Relaxed structures from a DFT study of these cases:
- an O vacancy with added NH near the interface of amorphous SiO2 on amorphous InGaZnO4
- an O vacancy near the interface of amorphous SiO2 on amorphous InGaZnO4

They can include metastable forms and reference structures, such as a clean host or a free molecule. Learned potentials proposed many of the starting structures, and made any amorphous part.

A periodic cell (Ga20HIn20NO149Si35Zn20, charge +3, net moment 1 μB), relaxed in r2SCAN:
246
Lattice="11 0 0 0 11 0 0 0 26.3236" pbc="T T T"
O 7.648 9.957 0.141
Si 9.339 10.087 0.073
O 4.719 10.252 0.201
O 6.749 1.884 0.395
O 9.761 0.546 0.529
O 1.576 7.446 0.51
Zn 8.85 2.157 0.613
O 4.675 3.73 0.6
Zn 0.465 5.779 0.579
Ga 6.311 0.145 0.713
O 2.172 2.479 0.755
O 2.046 10.371 0.823
In 5.43 5.789 0.898
O 9.551 6.005 0.994
O 10.028 9.03 1.13
O 6.625 7.496 1.166
In 8.628 7.586 1.842
Ga 0.98 8.746 1.834
Zn 3.058 3.858 1.956
In 1.917 0.985 2.202
O 9.117 3.207 2.21
O 1.115 4.723 2.195
O 6.126 10.823 2.499
Zn 4.671 9.395 2.579
O 4.358 5.408 2.675
O 2.788 8.455 2.795
Ga 10.767 3.599 2.874
O 0.055 7.482 3.041
O 6.092 2.847 3.202
O 0.779 10.234 3.172
O 3.552 10.942 3.301
O 0.53 2.019 3.394
Zn 7.926 2.425 3.462
O 3.228 2.56 3.475
Zn 3.767 7.011 3.703
O 8.227 8.545 3.661
Ga 5.604 4.519 3.768
Zn 0.902 5.921 3.848
Zn 7.454 10.282 3.843
O 7.068 5.637 3.91
In 5.071 1.218 3.987
Ga 2.329 9.8 4.107
O 5.213 8.274 4.206
O 8.626 0.802 4.26
O 10.437 4.517 4.517
In 10.713 0.579 4.688
In 10.051 8.176 4.719
Zn 6.896 7.42 4.824
O 2.506 6.167 4.926
Ga 2.62 2.226 5.183
In 8.463 4.909 5.308
O 6.232 10.931 5.288
O 1.816 0.589 5.448
O 4.838 4.598 5.446
O 7.347 3.142 5.662
O 2.776 9.034 5.69
O 8.712 6.925 5.824
O 10.666 9.794 5.778
Zn 5.085 9.358 5.917
O 4.334 1.912 5.967
O 0.305 6.989 6.053
O 10.126 1.837 6.339
O 1.919 3.572 6.306
Zn 10.91 3.624 6.299
Ga 3.221 4.982 6.254
In 7.921 1.172 6.359
Ga 2.012 7.528 6.438
Ga 5.679 3.485 6.719
O 6.257 7.954 6.864
In 2.112 10.487 7.242
O 9.442 4.726 7.297
O 3.227 6.45 7.404
Ga 10.059 6.587 7.368
O 8.268 10.435 7.462
Zn 10.113 9.72 7.627
O 4.327 10.168 7.587
Ga 4.598 0.983 7.7
O 6.223 1.839 7.707
O 6.524 4.901 7.754
O 4.044 3.945 7.894
Ga 7.547 8.782 7.89
Zn 5.298 6.661 8.024
O 1.59 8.607 8.113
O 2.837 1.264 8.322
Zn 10.403 1.62 8.303
O 9.23 7.997 8.311
Ga 2.473 3.068 8.447
O 0.385 10.968 8.423
Ga 7.969 4.011 8.536
O 8.568 2.219 8.582
O 0.378 6.076 8.721
O 0.623 3.178 8.775
In 2.24 7.007 9.369
Ga 6.915 1.478 9.54
H 9.037 6.063 9.461
O 4.352 7.677 9.475
O 6.881 9.149 9.585
Ga 10.884 4.592 9.688
O 5.143 0.718 9.785
Zn 4.97 4.267 9.777
In 4.811 9.633 9.772
O 8.922 5.177 9.869
O 6.74 3.32 10.032
Zn 0.955 9.713 9.958
O 3.248 3.126 10.25
O 3.368 5.663 10.551
O 6.133 5.973 10.571
O 2.84 10.149 10.705
O 10.286 10.464 10.655
In 3.116 1.17 10.812
In 8.423 9.541 10.909
O 7.769 0.766 11.089
O 1.347 8.104 11.065
O 0.572 5.035 11.314
Ga 4.66 6.8 11.293
O 9.833 2.795 11.351
Ga 7.748 6.02 11.394
N 9.02 7.432 11.444
Ga 10.48 1.056 11.604
Zn 2.445 4.296 11.552
O 1.23 1.602 11.833
In 7.821 2.854 11.891
O 4.728 8.545 12.049
In 0.11 6.955 12.309
O 5.715 2.633 12.514
Zn 10.86 3.902 12.747
O 7.577 4.786 12.71
In 2.659 9.015 12.72
O 7.539 9.394 12.842
O 3.576 1.085 12.924
O 4.426 5.796 13.079
O 9.874 0.128 13.173
Zn 7.852 0.291 13.337
O 2.09 6.999 13.419
Si 5.029 1.477 13.485
O 2.267 4.286 13.45
O 5.898 0.132 13.607
O 10.224 5.571 13.646
O 10.377 8.504 13.605
Ga 5.697 9.183 13.577
O 1.302 10.347 13.759
In 1.726 1.615 13.911
O 8.179 2.123 13.933
In 5.834 4.412 13.873
Si 2.965 5.701 13.916
Zn 8.518 8.13 13.958
Si 10.735 10.023 14.037
O 10.83 2.61 14.164
O 3.993 9.271 14.503
O 6.585 7.826 14.563
O 5.018 2.585 14.69
Si 9.393 2.558 14.949
Si 9.735 5.477 15.187
O 8.613 6.678 15.433
O 9.032 4.054 15.454
O 3.353 5.681 15.487
O 10.161 10.126 15.55
O 6.312 5.3 15.575
Si 6.952 6.731 15.732
O 2.394 1.914 15.763
Si 3.994 9.672 16.109
O 9.551 1.584 16.212
O 10.989 5.675 16.152
O 5.287 10.631 16.259
Si 9.375 0.037 16.646
O 2.672 10.452 16.598
O 7.793 10.715 16.577
O 4.373 3.73 16.981
Si 3.528 5.1 17.006
Si 2.479 1.008 17.09
O 4.235 8.403 17.051
O 6.641 7.318 17.187
Si 6.403 0.182 17.287
O 6.244 1.794 17.37
O 2.038 4.862 17.602
Si 0.536 5.465 17.657
Si 4.918 2.555 17.943
Si 5.201 7.46 17.944
O 1.153 1.15 17.987
O 3.737 1.444 18.023
O 4.374 6.077 17.99
O 9.959 10.751 18.107
O 0.56 6.947 18.302
O 10.544 4.495 18.49
O 6.278 10.555 18.767
Si 10.935 0.74 18.957
O 10.024 2.028 19.319
O 5.315 3.16 19.387
O 5.619 8.08 19.379
O 2.556 8.039 19.681
Si 10.315 3.541 19.782
Si 1.087 7.35 19.765
Si 5.741 9.609 19.959
O 0.485 0.011 20.273
O 3.103 4.099 20.409
O 4.224 9.95 20.42
O 0.084 8.406 20.468
O 0.652 3.469 20.679
Si 4.678 3.905 20.66
O 9.103 4.106 20.723
O 1.208 6.009 20.653
O 5.28 5.396 20.882
Si 3.254 8.776 20.956
Si 1.736 4.561 21.111
Si 0.565 9.743 21.263
O 6.638 9.763 21.286
O 4.019 7.639 21.836
O 2.075 9.487 21.802
O 4.929 3.041 22.002
Si 5.016 6.402 22.12
Si 8.807 3.955 22.303
O 6.475 6.972 22.49
O 10.658 10.009 22.549
O 7.51 3.041 22.562
O 1.93 4.636 22.71
O 5.977 0.848 22.846
Si 6.629 10.37 22.808
O 8.904 8.064 22.867
Si 6.06 2.442 22.981
O 10.144 3.392 23.023
O 8.551 5.405 23.073
Si 7.873 6.894 23.247
O 8.191 10.6 23.192
O 4.391 5.518 23.361
Si 9.384 9.543 23.377
Si 2.936 5.007 23.901
O 5.917 9.408 23.88
O 5.739 2.873 24.519
Si 10.592 3.395 24.58
O 2.357 6.298 24.717
O 0.754 2.309 24.842
O 2.984 3.661 24.826
O 7.617 6.954 24.866
O 9.78 9.53 24.946
O 2.85 9.05 25.089
O 3.008 0.878 25.184
O 10.914 4.893 25.181
O 9.164 3.138 25.357
Si 2.264 2.332 25.451
In 8.725 5.254 25.6
In 6.17 8.432 25.618
Si 2.766 7.527 25.686
Si 3.143 10.423 25.931
Si 5.958 3.196 26.079
O 4.322 7.237 26.162
O 6.898 4.535 26.295

A periodic cell (Ga20HIn20NO149Si35Zn20, charge +4), relaxed in r2SCAN:
246
Lattice="11 0 0 0 11 0 0 0 26.3236" pbc="T T T"
Si 9.305 10.084 0.106
O 7.619 9.964 0.165
O 4.71 10.244 0.199
O 6.736 1.886 0.407
O 9.736 0.546 0.55
O 1.559 7.454 0.516
Zn 8.827 2.159 0.64
O 4.666 3.742 0.587
Zn 0.462 5.777 0.58
Ga 6.287 0.154 0.729
O 2.174 2.497 0.742
O 2.031 10.383 0.82
In 5.426 5.79 0.891
O 9.543 5.989 0.993
O 6.631 7.484 1.18
O 9.997 9.033 1.167
Ga 0.951 8.745 1.847
In 8.627 7.56 1.878
Zn 3.044 3.866 1.956
In 1.89 1.004 2.186
O 9.067 3.194 2.242
O 1.087 4.726 2.202
O 6.102 10.813 2.511
Zn 4.625 9.403 2.563
O 4.347 5.415 2.671
O 2.748 8.463 2.806
Ga 10.724 3.616 2.882
O 0.012 7.48 3.058
O 6.053 2.857 3.184
O 0.749 10.241 3.165
O 3.526 10.946 3.282
O 0.487 2.025 3.377
Zn 7.887 2.45 3.536
O 3.187 2.553 3.459
Zn 3.728 7.009 3.69
O 8.202 8.523 3.704
Ga 5.584 4.526 3.776
Zn 0.874 5.92 3.861
Zn 7.412 10.26 3.87
In 5.047 1.218 3.976
O 7.047 5.652 3.961
Ga 2.298 9.83 4.117
O 5.176 8.274 4.199
O 8.581 0.783 4.293
O 10.384 4.535 4.517
In 10.688 0.571 4.66
Zn 6.852 7.424 4.849
In 10.029 8.169 4.754
O 2.486 6.168 4.927
Ga 2.597 2.225 5.175
O 6.174 10.884 5.282
O 1.802 0.572 5.417
O 4.808 4.582 5.447
In 8.411 4.929 5.386
O 7.334 3.113 5.598
O 2.772 9.037 5.686
O 10.691 9.793 5.786
O 4.308 1.905 5.941
O 8.701 6.96 5.938
Zn 4.985 9.334 5.903
O 0.296 6.995 6.064
O 1.898 3.569 6.291
Zn 10.901 3.6 6.26
Ga 3.196 4.977 6.26
In 7.952 1.208 6.399
O 10.155 1.795 6.355
Ga 2.005 7.532 6.448
Ga 5.66 3.471 6.714
O 6.196 7.922 6.861
In 2.054 10.501 7.242
O 9.481 4.684 7.277
O 3.189 6.434 7.416
Ga 10.075 6.504 7.369
O 8.244 10.365 7.38
Zn 10.095 9.868 7.602
O 4.305 10.149 7.574
Ga 4.539 0.973 7.673
O 6.186 1.793 7.651
O 6.584 4.885 7.656
O 4.04 3.933 7.91
Ga 7.421 8.817 7.875
Zn 5.337 6.561 8.09
O 1.581 8.627 8.114
O 2.786 1.274 8.268
Zn 10.422 1.698 8.37
O 9.198 7.978 8.366
O 8.531 2.183 8.489
Ga 2.447 3.071 8.48
O 0.358 10.997 8.496
Ga 7.963 4.014 8.602
O 0.607 3.254 8.815
O 0.343 6.16 8.751
H 9.283 7.752 9.315
In 2.238 7.022 9.374
Ga 6.836 1.455 9.461
O 4.352 7.639 9.476
O 6.862 9.143 9.59
O 5.065 0.695 9.735
Ga 10.752 4.683 9.664
Zn 4.93 4.2 9.844
In 4.766 9.604 9.777
O 8.908 4.968 9.912
O 6.684 3.264 9.963
Zn 0.955 9.734 9.994
O 3.228 3.104 10.273
O 6.097 5.9 10.484
O 3.305 5.667 10.589
O 2.83 10.145 10.728
O 10.313 10.421 10.799
O 7.688 0.707 10.94
In 3.17 1.161 10.918
In 8.365 9.652 10.963
O 1.311 8.093 11.062
Ga 7.805 5.883 11.206
O 0.485 5.009 11.33
Ga 4.676 6.738 11.319
O 9.791 2.588 11.427
Zn 2.323 4.286 11.511
N 8.876 7.445 11.544
Ga 10.586 0.956 11.816
In 7.766 2.715 11.848
O 1.29 1.648 11.921
O 4.728 8.518 12.035
O 5.729 2.513 12.397
In 0.117 6.955 12.352
O 7.594 4.682 12.61
Zn 10.594 3.887 12.656
In 2.654 8.988 12.737
O 7.556 9.468 12.903
O 3.611 1.054 13.017
O 4.487 5.72 13.062
O 9.832 0.037 13.326
O 2.364 4.188 13.446
O 2.137 6.906 13.368
Si 5.087 1.504 13.529
Zn 8.482 7.844 13.541
O 10.233 5.53 13.65
Ga 5.682 9.147 13.574
O 5.938 0.11 13.681
O 10.376 8.41 13.717
O 1.294 10.253 13.706
Zn 7.883 0.21 13.762
In 1.896 2.023 13.947
In 5.901 4.276 13.865
Si 3.038 5.64 13.896
O 8.185 2.089 14.019
O 10.817 2.653 14.12
Si 10.776 9.919 14.135
O 6.576 7.699 14.365
O 4.014 9.238 14.515
O 5.022 2.554 14.741
Si 9.432 2.563 14.991
Si 9.736 5.483 15.198
O 8.604 6.668 15.358
O 9.054 4.051 15.496
O 6.331 5.267 15.54
O 3.37 5.652 15.473
Si 6.95 6.714 15.623
O 10.31 10.096 15.678
O 2.158 2.045 15.919
Si 4 9.702 16.103
O 9.681 1.584 16.235
O 10.99 5.714 16.156
O 5.333 10.6 16.266
O 7.849 10.793 16.44
O 2.688 10.54 16.502
Si 9.45 0.04 16.671
O 4.391 3.755 17.034
Si 3.541 5.116 17.008
O 6.591 7.402 17.026
Si 2.436 1.03 17.132
O 4.17 8.463 17.101
Si 6.465 0.19 17.246
O 6.265 1.791 17.369
O 2.047 4.912 17.608
Si 0.544 5.515 17.659
Si 4.94 2.552 17.945
Si 5.209 7.501 17.888
O 3.742 1.455 18
O 4.398 6.113 17.96
O 1.177 1.029 18.132
O 9.882 10.781 18.188
O 0.573 6.997 18.303
O 10.549 4.551 18.498
O 6.427 10.535 18.721
Si 10.878 0.748 19.042
O 10.016 2.086 19.312
O 5.706 8.078 19.319
O 5.336 3.122 19.407
O 2.599 8.079 19.648
Si 10.313 3.596 19.785
Si 1.135 7.383 19.756
Si 5.836 9.603 19.903
O 4.314 9.966 20.336
O 0.343 0.061 20.412
O 3.109 4.06 20.405
O 0.149 8.429 20.495
O 1.283 6.034 20.625
O 0.644 3.508 20.685
Si 4.686 3.886 20.662
O 9.105 4.154 20.736
O 5.267 5.388 20.871
Si 3.319 8.824 20.902
Si 1.758 4.574 21.101
Si 0.607 9.755 21.317
O 6.698 9.754 21.258
O 2.163 9.582 21.742
O 4.064 7.681 21.795
O 4.934 3.034 22.015
Si 5.023 6.415 22.095
Si 8.812 3.967 22.311
O 6.493 6.962 22.461
O 7.517 3.051 22.559
O 1.937 4.661 22.702
O 10.78 9.907 22.676
O 6.031 0.84 22.831
Si 6.703 10.373 22.773
O 8.919 8.048 22.881
Si 6.076 2.435 22.979
O 10.14 3.386 23.032
O 8.553 5.401 23.117
O 8.275 10.604 23.131
Si 7.868 6.894 23.254
O 4.389 5.556 23.35
Si 9.424 9.509 23.404
Si 2.944 5.021 23.894
O 6.018 9.404 23.863
O 5.749 2.857 24.519
Si 10.598 3.388 24.583
O 2.358 6.292 24.739
O 0.767 2.31 24.832
O 2.999 3.664 24.806
O 7.591 6.956 24.87
O 9.732 9.503 24.989
O 2.84 9.053 25.09
O 3.017 0.883 25.183
O 10.911 4.894 25.179
Si 2.276 2.341 25.44
O 9.185 3.135 25.389
In 8.715 5.256 25.587
In 6.173 8.439 25.632
Si 2.758 7.533 25.697
Si 3.129 10.428 25.93
Si 5.954 3.196 26.077
O 4.316 7.256 26.18
O 6.898 4.531 26.295

A periodic cell (Ga20HIn20NO149Si35Zn20, charge +4), relaxed in r2SCAN:
246
Lattice="11 0 0 0 11 0 0 0 26.3236" pbc="T T T"
O 6.923 4.593 0.001
Si 9.374 10.123 0.087
O 7.678 10.019 0.195
O 4.722 10.316 0.238
Zn 8.937 2.159 0.422
O 9.863 0.577 0.455
O 6.799 1.954 0.464
Zn 0.513 5.879 0.464
O 1.611 7.534 0.471
O 4.715 3.766 0.64
Ga 6.332 0.205 0.71
O 2.155 2.537 0.716
O 2.048 10.423 0.784
In 5.452 5.848 0.905
O 9.613 6.077 0.973
O 6.659 7.542 1.162
O 10.063 9.09 1.161
In 8.662 7.641 1.815
Ga 0.98 8.836 1.785
Zn 3.073 3.921 1.899
O 9.205 3.32 1.976
In 1.907 1.051 2.146
O 1.196 4.84 2.098
Zn 4.625 9.522 2.495
O 6.12 10.952 2.506
Ga 10.816 3.725 2.703
O 4.356 5.509 2.679
O 2.76 8.559 2.771
O 0.077 7.577 3.03
Zn 7.98 2.489 3.1
O 0.758 10.35 3.13
O 3.538 0.044 3.28
O 0.569 2.173 3.326
O 3.294 2.666 3.43
O 6.206 2.976 3.447
O 8.221 8.645 3.61
Zn 0.989 6.032 3.726
Zn 3.75 7.129 3.676
Ga 5.572 4.649 3.803
O 7.042 5.78 3.833
Zn 7.483 10.397 3.801
In 5.077 1.308 3.97
O 5.181 8.416 4.148
Ga 2.298 9.911 4.072
O 8.59 1.001 4.169
O 10.467 4.662 4.345
In 10.688 0.754 4.583
Zn 6.862 7.562 4.746
In 10.057 8.296 4.667
O 2.489 6.314 4.934
Ga 2.612 2.332 5.114
In 8.554 5.119 5.086
O 6.29 0.039 5.292
O 1.768 0.708 5.376
O 4.816 4.765 5.49
O 2.69 9.17 5.676
O 10.431 10.007 5.668
O 8.68 7.089 5.812
Zn 5.047 9.463 5.839
O 4.318 2.026 5.912
O 7.493 3.522 6.039
Zn 10.932 3.738 6.107
O 0.288 7.228 6.103
O 1.886 3.692 6.186
In 7.911 1.327 6.269
O 10.1 1.988 6.272
Ga 3.148 5.097 6.258
Ga 2.018 7.658 6.468
Ga 5.6 3.657 6.768
O 6.169 8.006 6.809
O 9.604 4.943 7.142
In 2.027 10.641 7.198
Ga 10.052 6.814 7.391
O 3.142 6.529 7.459
Zn 10.048 9.979 7.512
O 4.306 10.247 7.485
Ga 4.563 1.075 7.627
O 6.177 2.005 7.613
O 8.131 10.65 7.643
Ga 7.47 8.873 7.735
O 3.94 4.016 7.924
Ga 8.091 4.124 7.936
O 6.415 4.996 7.939
Zn 5.286 6.724 8.13
O 2.795 1.356 8.195
O 9.212 8.291 8.237
O 1.643 8.778 8.184
Zn 10.409 1.802 8.263
O 0.313 0.109 8.403
O 8.55 2.412 8.494
Ga 2.428 3.09 8.547
O 0.605 3.343 8.823
O 0.25 6.351 8.858
Ga 6.921 1.668 9.352
In 2.197 7.166 9.44
O 6.85 9.02 9.511
O 5.128 0.783 9.561
Ga 10.807 4.777 9.635
H 8.796 6.002 9.628
O 4.316 7.694 9.589
In 4.798 9.682 9.569
Zn 4.897 4.204 9.725
O 8.824 5.024 9.727
Zn 1.073 9.889 9.958
In 8.602 9.903 10.172
O 3.229 3.142 10.324
O 6.635 3.291 10.28
O 5.792 5.784 10.577
O 7.651 0.621 10.697
O 2.966 10.28 10.702
O 2.964 5.807 10.82
O 8.571 7.446 10.836
O 10.433 10.445 10.859
In 3.532 1.24 11.061
Ga 7.288 4.913 11.116
O 1.385 8.219 11.242
O 0.318 4.959 11.405
Ga 4.464 6.683 11.47
O 9.583 2.446 11.571
Zn 2.208 4.189 11.598
N 8.163 6.743 11.747
Ga 10.584 0.942 11.95
O 1.339 1.614 12.012
In 7.564 2.159 12.115
O 5.436 1.731 12.197
O 4.607 8.375 12.297
In 0.496 6.819 12.525
Zn 10.297 3.852 12.68
In 2.654 9.328 12.716
O 7.377 4.173 12.79
O 4.506 5.5 13.179
O 3.512 0.488 13.292
O 9.53 10.867 13.349
O 2.344 4.053 13.539
O 10.227 8.291 13.464
Si 5.039 1.004 13.597
O 2.214 6.784 13.606
Zn 8.574 7.351 13.618
O 10.04 5.567 13.699
O 1.062 10.22 13.736
O 6.05 10.648 13.726
Ga 5.413 8.859 13.888
In 1.816 1.898 14.04
Si 3.067 5.471 14.015
O 10.722 2.559 14.109
Si 10.553 9.781 14.057
In 5.798 4.022 14.19
O 8.069 1.959 14.258
Zn 7.816 0.052 14.424
O 6.825 7.841 14.482
O 5.171 2.144 14.714
O 3.839 9.045 14.801
Si 9.412 2.451 15.069
Si 9.758 5.377 15.319
O 9.085 3.945 15.617
O 6.342 5.343 15.568
O 3.449 5.498 15.575
O 8.666 6.587 15.609
O 10.111 9.826 15.639
Si 7.016 6.74 15.761
O 2.187 2.002 15.97
O 0.111 5.578 16.137
O 9.757 1.399 16.24
Si 3.907 9.621 16.342
O 5.28 10.51 16.364
O 7.822 10.72 16.474
O 2.617 10.495 16.691
Si 9.474 10.875 16.705
O 4.478 3.649 17.042
Si 3.615 5.006 17.11
O 6.558 7.468 17.1
Si 2.412 1.035 17.223
Si 6.426 0.09 17.342
O 4.131 8.437 17.387
O 6.271 1.685 17.481
O 2.119 4.825 17.705
Si 0.612 5.418 17.682
Si 4.948 2.473 18.039
O 4.489 6.008 18.039
Si 5.219 7.437 18.046
O 3.728 1.413 18.106
O 1.138 1.08 18.195
O 9.927 10.658 18.209
O 0.589 6.914 18.298
O 10.577 4.447 18.456
O 6.474 10.387 18.775
Si 10.857 0.706 19.078
O 9.944 2.016 19.331
O 5.349 3.091 19.471
O 5.773 7.96 19.474
O 2.591 7.987 19.685
Si 10.31 3.527 19.77
Si 1.116 7.318 19.77
Si 5.864 9.513 20.002
O 4.325 9.883 20.34
O 0.311 0.019 20.442
O 3.119 4.047 20.432
O 0.14 8.388 20.488
O 0.661 3.429 20.647
O 1.216 5.961 20.631
Si 4.691 3.873 20.716
O 9.108 4.15 20.677
O 5.285 5.372 20.898
Si 3.305 8.769 20.92
Si 1.741 4.518 21.112
Si 0.597 9.71 21.328
O 6.717 9.756 21.331
O 2.157 9.553 21.733
O 4.037 7.643 21.835
O 4.93 3.04 22.077
Si 5.03 6.401 22.119
Si 8.824 3.998 22.263
O 7.532 3.079 22.534
O 6.476 6.992 22.485
O 1.938 4.637 22.71
O 10.804 9.863 22.701
O 8.896 8.077 22.842
Si 6.735 10.405 22.834
O 6.067 0.872 22.863
O 10.195 3.458 22.935
Si 6.11 2.465 23.011
O 8.563 5.435 23.032
Si 7.878 6.904 23.233
O 8.31 10.635 23.171
O 4.406 5.532 23.364
Si 9.431 9.506 23.414
Si 2.944 5.044 23.894
O 6.018 9.466 23.918
Si 10.614 3.469 24.498
O 5.807 2.885 24.558
O 2.38 6.355 24.693
O 0.767 2.371 24.782
O 3.013 3.714 24.837
O 7.633 6.958 24.854
O 9.733 9.44 24.995
O 10.937 4.948 25.131
O 2.907 9.111 25.053
O 3.026 0.933 25.161
O 9.15 3.207 25.21
Si 2.264 2.381 25.416
In 8.758 5.287 25.612
In 6.234 8.457 25.625
Si 2.806 7.588 25.654
Si 3.16 10.48 25.907
Si 6 3.249 26.11
O 4.355 7.287 26.146

A periodic cell (Ga20HIn20NO149Si35Zn20, charge +3, net moment 1 μB), relaxed in r2SCAN:
246
Lattice="11 0 0 0 11 0 0 0 26.3236" pbc="T T T"
Si 9.396 10.113 0.091
O 7.726 10.117 0.159
O 4.697 10.316 0.226
O 6.775 1.945 0.391
Zn 8.819 2.145 0.419
O 9.963 0.591 0.518
Zn 0.549 5.819 0.457
O 1.671 7.464 0.498
O 4.659 3.728 0.65
Ga 6.292 0.205 0.7
O 2.005 2.429 0.655
O 1.947 10.333 0.685
In 5.476 5.854 0.978
O 9.649 6.045 0.984
O 6.753 7.53 1.133
O 10.078 9.071 1.131
In 0.869 0.883 1.553
Ga 1.053 8.733 1.843
O 9.185 3.31 1.927
Zn 2.99 3.689 1.899
In 8.732 7.604 1.889
O 1.197 4.81 2.094
O 6.184 10.984 2.486
Zn 4.638 9.63 2.593
Ga 10.771 3.771 2.706
O 4.38 5.614 2.693
O 2.755 8.664 2.789
O 0.046 7.544 3.029
O 0.668 10.344 3.079
O 0.49 2.142 3.167
Zn 8.018 2.534 3.165
O 3.622 0.16 3.288
O 6.25 3.033 3.405
O 3.517 3.027 3.62
O 8.264 8.68 3.623
Zn 3.752 7.216 3.676
Ga 5.491 4.65 3.829
O 7.025 5.788 3.85
Zn 0.997 6.012 3.756
Zn 7.502 10.424 3.821
In 5.108 1.395 3.97
Ga 2.294 10.171 4.017
O 8.637 1.024 4.171
O 5.211 8.465 4.15
O 10.447 4.667 4.347
In 10.721 0.838 4.645
In 10.097 8.36 4.702
Zn 6.869 7.57 4.773
O 2.502 6.364 4.912
Ga 2.7 2.425 5.132
In 8.526 5.148 5.137
O 6.303 0.102 5.263
O 1.806 0.815 5.323
O 4.87 4.865 5.556
O 2.632 9.271 5.598
O 10.56 10.057 5.704
O 8.704 7.133 5.81
Zn 5.067 9.522 5.825
O 4.38 2.086 5.963
O 7.489 3.529 6.037
O 0.304 7.24 6.094
O 1.915 3.76 6.202
Zn 10.962 3.82 6.176
In 7.915 1.392 6.267
O 10.134 2.063 6.279
Ga 3.177 5.167 6.258
Ga 2.03 7.742 6.43
Ga 5.626 3.686 6.799
O 6.192 8.048 6.792
O 9.597 4.986 7.149
In 2.037 10.69 7.163
O 3.152 6.606 7.426
Ga 10.064 6.864 7.406
Zn 10.035 10.067 7.543
O 4.311 10.281 7.462
O 8.135 10.693 7.517
Ga 4.6 1.103 7.657
O 6.218 2.025 7.658
Ga 7.488 8.942 7.718
O 6.465 5.035 7.944
O 3.977 4.065 7.959
Ga 8.12 4.175 8.049
O 2.819 1.395 8.182
Zn 5.358 6.743 8.153
O 9.233 8.359 8.226
O 1.676 8.822 8.159
Zn 10.444 1.841 8.284
O 0.356 0.163 8.391
O 8.603 2.437 8.496
Ga 2.466 3.132 8.554
O 0.639 3.393 8.799
O 0.291 6.374 8.824
Ga 7.007 1.614 9.361
In 2.222 7.188 9.403
O 6.834 9.041 9.466
In 4.804 9.687 9.547
O 5.156 0.782 9.572
Ga 10.829 4.818 9.627
O 4.34 7.693 9.582
O 8.879 5.096 9.745
Zn 4.973 4.121 9.757
H 8.914 6.103 9.816
Zn 1.083 9.893 9.923
O 3.256 3.142 10.339
O 6.746 3.288 10.264
In 8.603 9.638 10.378
O 5.753 5.715 10.58
O 7.737 0.536 10.695
O 2.978 10.274 10.683
O 2.936 5.842 10.816
O 8.893 7.429 10.849
O 10.446 10.414 10.826
In 3.533 1.229 11.054
Ga 7.339 5.051 11.177
O 1.383 8.231 11.212
O 0.345 4.946 11.389
Ga 4.463 6.679 11.444
O 9.607 2.437 11.561
Zn 2.233 4.216 11.59
N 8.159 6.776 11.773
Ga 10.576 0.91 11.894
O 1.335 1.58 11.981
In 7.579 2.175 12.062
O 5.457 1.728 12.179
O 4.59 8.368 12.293
In 0.434 6.832 12.453
Zn 10.33 3.835 12.664
In 2.633 9.299 12.686
O 7.366 4.17 12.792
O 4.477 5.516 13.181
O 3.522 0.496 13.274
O 9.531 10.825 13.323
O 2.342 4.044 13.533
O 10.243 8.268 13.52
Si 5.051 1.011 13.58
O 2.158 6.778 13.575
Zn 8.551 7.351 13.566
O 10.093 5.523 13.689
O 1.075 10.217 13.743
O 6.044 10.643 13.724
Ga 5.402 8.853 13.876
In 1.811 1.875 14.001
Si 3.029 5.485 14
O 10.734 2.54 14.111
Si 10.565 9.767 14.061
O 8.085 1.94 14.229
In 5.781 4.037 14.152
Zn 7.825 0.038 14.375
O 6.815 7.872 14.51
O 5.182 2.151 14.698
O 3.833 9.042 14.804
Si 9.412 2.446 15.05
Si 9.764 5.365 15.284
O 9.084 3.937 15.602
O 6.305 5.357 15.551
O 3.403 5.529 15.569
O 8.661 6.567 15.564
O 10.123 9.848 15.643
Si 7.017 6.737 15.742
O 2.217 1.97 15.931
O 0.1 5.572 16.137
O 9.739 1.415 16.251
Si 3.91 9.613 16.339
O 5.269 10.522 16.367
O 7.815 10.722 16.472
O 2.617 10.47 16.723
Si 9.464 10.887 16.696
O 4.462 3.656 17.015
Si 3.605 5.018 17.089
O 6.595 7.432 17.118
Si 2.415 1.028 17.198
Si 6.423 0.096 17.332
O 4.162 8.431 17.384
O 6.265 1.691 17.479
O 2.117 4.827 17.711
Si 0.606 5.408 17.667
Si 4.936 2.482 18.01
O 4.488 6.002 18.034
Si 5.243 7.421 18.035
O 3.717 1.422 18.098
O 1.127 1.108 18.153
O 9.924 10.659 18.202
O 0.574 6.899 18.3
O 10.579 4.433 18.45
O 6.466 10.395 18.774
Si 10.867 0.706 19.049
O 9.946 2.002 19.341
O 5.329 3.109 19.445
O 5.782 7.953 19.473
O 2.585 7.957 19.684
Si 10.31 3.516 19.759
Si 1.1 7.31 19.765
Si 5.857 9.509 19.99
O 4.314 9.864 20.331
O 0.369 0.021 20.401
O 3.117 4.108 20.429
O 0.131 8.397 20.466
O 0.66 3.43 20.645
Si 4.686 3.884 20.696
O 9.093 4.134 20.651
O 1.173 5.972 20.659
O 5.328 5.361 20.909
Si 3.306 8.741 20.913
Si 1.726 4.531 21.112
Si 0.611 9.714 21.297
O 6.693 9.758 21.335
O 2.159 9.521 21.732
O 4.043 7.62 21.832
O 4.896 3.018 22.044
Si 5.043 6.387 22.128
Si 8.797 4 22.233
O 7.491 3.106 22.522
O 6.473 6.996 22.53
O 1.92 4.622 22.713
O 10.8 9.897 22.656
Si 6.731 10.413 22.833
O 6.053 0.876 22.876
O 10.153 3.433 22.912
O 8.899 8.104 22.861
Si 6.074 2.473 22.998
O 8.58 5.45 22.977
O 8.311 10.666 23.137
Si 7.901 6.905 23.236
O 4.4 5.498 23.35
Si 9.438 9.549 23.388
Si 2.942 5.008 23.889
O 6.059 9.472 23.945
O 5.751 2.912 24.534
Si 10.582 3.432 24.469
O 0.733 2.312 24.706
O 2.396 6.306 24.715
O 2.992 3.661 24.814
O 7.688 6.937 24.858
O 2.944 9.053 25.043
O 9.789 9.555 24.965
O 2.989 0.882 25.119
O 10.918 4.895 25.126
O 9.129 3.157 25.198
Si 2.228 2.33 25.36
In 6.27 8.427 25.631
In 8.748 5.25 25.66
Si 2.852 7.54 25.666
Si 3.145 10.44 25.892
Si 5.937 3.251 26.097
O 4.411 7.248 26.123
O 6.877 4.584 26.316
